Compound  Symmetry  Method  Remark  Mixing energy relative to ScInSi$_2$O$_7$ and ScGaSi$_2$O$_7$ in the C2 structure [meV/atom]
GaInSc$_2$Si$_4$O$_{14}$  C2  vdW-DF2  doubtful: it includes the strain energy of another functional's geometry  7.309